Simulation summary

compound  case  method  remark  result
monoclinic (P21/c) Hf0.5Zr0.5O2 with Al on 3.12% and Ga on 3.12% of cation sites and compensating vacancies on 1.56% of O sites  zero stress, one Hf15Zr15AlGaO63 special quasirandom structure (SQS)  PBEsol  -  mean static dielectric constant at fixed strain 19.1; smallest principal component of the clamped static dielectric tensor 16.1; middle principal static relative permittivity at fixed strain 19.9; ε_max^S (static, largest principal value) 21.5
ZrO2:Sc (Pca2₁, 6.25% cation-site substitution, 1.56% of O sites vacant for charge balance)  (001) growth plane, -1% biaxial strain, disorder represented by a single quasi-random Zr30Sc2O63 supercell  PBEsol  not checked against measurements  mean static dielectric constant at fixed strain 25.3; out-of-plane static dielectric constant at fixed strain 27.8; mean optical dielectric constant 5.46; εaa(0) at fixed strain, a being the long axis 21.6; clamped static relative permittivity along b 26.5; ε33^S (static, polar axis c) 27.8
r-TiO2 (rutile phase)  (100) film at -3% biaxial strain, space group Pnnm, the ideal rutile cell's axes, single domain at 0 K and fixed strain  r2SCAN+rVV10 with PBEsol's Born charges and ε∞  this method missed its lab check; undoped rutile TiO2 comes out much too soft  mean zero-frequency dielectric permittivity ε(0) 153; static out-of-plane permittivity 194; static dielectric tensor component εaa 194; static εr along b 103; static dielectric constant along c 162
monoclinic (P21/c) HfO2 with Yb on 6.25% of the cation sites and compensating vacancies on 1.56% of the O sites  stress-free, one quasi-random Hf30Yb2O63 cell  LDA  -  mean static dielectric constant at fixed strain 17.1; smallest principal component of the clamped static dielectric tensor 14.2; middle principal static relative permittivity at fixed strain 17.8; ε_max^S (static, largest principal value) 19.4
polar orthorhombic (Pca21) HfO2 with Sn on 6.25% of the cation sites  stress-free, one quasi-random Hf30Sn2O64 cell  PBEsol  -  mean static dielectric constant at fixed strain 22.2; εaa(0) at fixed strain, a being the long axis 19.6; clamped static relative permittivity along b 24.3; ε33^S (static, polar axis c) 22.7
anatase TiO2 with 5 Hf for Ti in 8 formula units  one quasi-random cell, stress-free, space group P2, the ideal anatase cell's axes a ≤ b, single domain at 0 K and fixed strain  PBEsol  the same calculation in r2SCAN+rVV10 missed its lab check  mean zero-frequency dielectric permittivity ε(0) 21.9; static dielectric tensor component εaa 24.2; static εr along b 24.2; static dielectric constant along c 17.3
polar o-phase of ZrO2 (Pca2₁)  (011) film, εxx = εyy = +2%  LDA  not checked against measurements  mean static dielectric constant at fixed strain 26.6; out-of-plane static dielectric constant at fixed strain 27.9; mean optical dielectric constant 5.50; εaa(0) at fixed strain, a being the long axis 22.9; clamped static relative permittivity along b 28.5; ε33^S (static, polar axis c) 28.4
polar o-phase of ZrO2 (Pca2_1) with Sn substituting 3.12% of the cations and 3.12% of the O sites left vacant without charge compensation  zero stress, one Zr31SnO62 special quasirandom structure (SQS)  r2SCAN+rVV10  not checked against measurements  mean static dielectric constant at fixed strain 27.1; mean optical dielectric constant 5.45; εaa(0) at fixed strain, a being the long axis 23.7; clamped static relative permittivity along b 28.4; ε33^S (static, polar axis c) 29.2